DFT results

## orthorhombic NbV<sub>3</sub>O<sub>8</sub> in Cmmm, no. 65, +2.25% [001]/[010] shear strain
PBEsol results
DOS within ~0.4 eV of E<sub>F</sub>: 0.445 states/eV per atom
spin polarization near the Fermi level: 80.93 %
maximum site-projected spin moment: 1.022 μ_B
ΔE vs. the undeformed cell: 2.054 meV atom⁻¹
tangential stress: 2.864 GPa

## K2W3O9 in P-3m1, -0.5% uniaxial strain along [11-20]
PBE results
DOS within ~0.4 eV of E<sub>F</sub>: 0.164 states/eV per atom

## monoclinic FeCo<sub>2</sub>Pt in Cm, no. 8, uniaxial [001] strain of -1.5%
PBE results
DOS within ~0.4 eV of E<sub>F</sub>: 1.099 states/eV per atom
spin polarization near the Fermi level: -56.05 %
maximum site-projected spin moment: 2.799 μ_B
ΔE vs. the undeformed cell: 2.802 meV atom⁻¹
uniaxial stress (+ tensile, − compressive): -4.575 GPa

## Ta2WMoSe8 in Imm2
r2SCAN+rVV10 results
DOS within ~0.4 eV of E<sub>F</sub>: 0.360 states/eV per atom

## cubic palladium diselenide in Pa-3, no. 205, (010) plane strained biaxially by +1.5%
rev-vdW-DF2 results
DOS within ~0.4 eV of E<sub>F</sub>: 0.598 states/eV per atom
ΔE vs. the undeformed cell: 2.344 meV atom⁻¹
⟨σ<sub>∥</sub>⟩ (tension positive): 1.381 GPa

## monoclinic TiPt<sub>7</sub>Si<sub>5</sub>Ge<sub>3</sub> in Pm, no. 6, +2.25% [100] uniaxial strain, lateral dimensions fixed
LDA results
DOS within ~0.4 eV of E<sub>F</sub>: 0.417 states/eV per atom
ΔE vs. the undeformed cell: 5.673 meV atom⁻¹
uniaxial stress (+ tensile, − compressive): 4.964 GPa

## PbSiGe2 in P3m1, +1.6% biaxial strain in the (0001) plane
r2SCAN results
DOS within ~0.4 eV of E<sub>F</sub>: 0.135 states/eV per atom

## hexagonal HfNi<sub>6</sub>Ge<sub>3</sub>Si<sub>3</sub> in P-6m2, no. 187, (0001) plane strained biaxially by -2.25%
r2SCAN results
DOS within ~0.4 eV of E<sub>F</sub>: 0.551 states/eV per atom

## orthorhombic HfZrV<sub>2</sub>O<sub>8</sub> in C222, no. 21
PBE results
remark: doubtful
DOS within ~0.4 eV of E<sub>F</sub>: 0.444 states/eV per atom
spin polarization near the Fermi level: 95.37 %

## rhombohedral Ru<sub>3</sub>NiSi<sub>8</sub> in R-3m, no. 166, lattice parameters set to Co<sub>3</sub>NiSi<sub>8</sub> values
PBE results
DOS within ~0.4 eV of E<sub>F</sub>: 0.420 states/eV per atom

## Cs2LiMnC6N6 in Fm-3m, -3% uniaxial strain along [110]
LDA results
remark: doubtful
DOS within ~0.4 eV of E<sub>F</sub>: 0.233 states/eV per atom
spin polarization near the Fermi level: -99.94 %

## orthorhombic TaW<sub>2</sub>MoS<sub>8</sub> in Pmm2, no. 25, lattice parameters set to TaW<sub>2</sub>MoSe<sub>8</sub> values
LDA results
DOS within ~0.4 eV of E<sub>F</sub>: 0.265 states/eV per atom

## monoclinic HfTi<sub>3</sub>Si<sub>4</sub> in Pm, no. 6, Pm site ordering, fraction of unlike pairs = 40%
PW91 results
DOS within ~0.4 eV of E<sub>F</sub>: 0.381 states/eV per atom

## hexagonal WMo<sub>2</sub>N<sub>3</sub> in P-6m2, no. 187, (11-20) plane strained biaxially by +2%
r2SCAN results
DOS within ~0.4 eV of E<sub>F</sub>: 0.481 states/eV per atom
⟨σ<sub>∥</sub>⟩ (tension positive): 14.41 GPa

## hexagonal Zr<sub>2</sub>Fe<sub>3</sub>Ge in P6<sub>3</sub>/mmc, no. 194, (0001) plane strained biaxially by -3.6%
PBE results
DOS within ~0.4 eV of E<sub>F</sub>: 0.580 states/eV per atom
spin polarization near the Fermi level: -4.53 %
maximum site-projected spin moment: 1.648 μ_B

## monoclinic Hf<sub>3</sub>Nb<sub>2</sub>Mo<sub>3</sub>N<sub>8</sub> in Pm, no. 6
PBEsol results
DOS within ~0.4 eV of E<sub>F</sub>: 0.383 states/eV per atom